Computed values

crystal, symmetry, case, method, result
rutile tin(IV) oxide, #136, substitutional Cu on the Sn site, DD-RSH-CAM, "nearest-neighbour distance dNN of Cu (neighbour: O), charge +1 1.99 Å; Cu off-site displacement, q = +1 0.00 Å; nearest-neighbour distance dNN of Cu (neighbour: O), charge 0 1.93 Å; Cu off-site displacement, q = 0 0.10 Å; nearest-neighbour distance dNN of Cu (neighbour: O), charge -1 2.01 Å; Cu off-site displacement, q = -1 0.00 Å"
monoclinic zirconium(IV) oxide, -, substitutional Cu on the Zr site, DD-RSH-CAM, "nearest-neighbour distance dNN of Cu (neighbour: O), charge -2 1.91 Å; Cu off-site displacement, q = -2 0.65 Å; nearest-neighbour distance dNN of Cu (neighbour: O), charge -3 2.03 Å; Cu off-site displacement, q = -3 0.46 Å"
ordered Hf0.5Zr0.5O2, #4, "substitutional Cu on the Hf site, ordered phase of the alloy", r2SCAN meta-GGA, "nearest-neighbour distance dNN of Cu (neighbour: O), charge +3 1.81 Å; Cu off-site displacement, q = +3 0.89 Å; nearest-neighbour distance dNN of Cu (neighbour: O), charge +1 1.92 Å; Cu off-site displacement, q = +1 0.43 Å"
wurtzite beryllium monoxide, -, Cu interstitial, HSE06 hybrid DFT, "nearest-neighbour distance dNN of Cu (neighbour: O), charge +3 1.86 Å; nearest-neighbour distance dNN of Cu (neighbour: O), charge +2 1.86 Å; nearest-neighbour distance dNN of Cu (neighbour: O), charge +1 1.80 Å; nearest-neighbour distance dNN of Cu (neighbour: O), charge -1 1.83 Å"
low quartz (silicon(IV) oxide), -, Cu interstitial, HSE06 hybrid DFT, "nearest-neighbour distance dNN of Cu (neighbour: O), charge +2 1.89 Å; nearest-neighbour distance dNN of Cu (neighbour: O), charge +1 1.91 Å; nearest-neighbour distance dNN of Cu (neighbour: O), charge -1 2.11 Å"
A-lanthanum sesquioxide, -, Cu interstitial, DD-RSH-CAM, "nearest-neighbour distance dNN of Cu (neighbour: O), charge +3 1.82 Å; nearest-neighbour distance dNN of Cu (neighbour: O), charge +2 1.92 Å; nearest-neighbour distance dNN of Cu (neighbour: O), charge +1 2.22 Å; nearest-neighbour distance dNN of Cu (neighbour: O), charge -1 2.53 Å"
α-gallium sesquioxide, #167, substitutional Cu on the Ga site, DD-RSH-CAM, "nearest-neighbour distance dNN of Cu (neighbour: O), charge -1 1.97 Å; Cu off-site displacement, q = -1 0.04 Å"
wurtzite zinc monoxide, -, substitutional Cu on the Zn site, r2SCAN meta-GGA, "nearest-neighbour distance dNN of Cu (neighbour: O), charge +1 1.92 Å; Cu off-site displacement, q = +1 0.04 Å; nearest-neighbour distance dNN of Cu (neighbour: O), charge 0 1.93 Å; Cu off-site displacement, q = 0 0.03 Å; nearest-neighbour distance dNN of Cu (neighbour: O), charge -1 1.99 Å; Cu off-site displacement, q = -1 0.18 Å"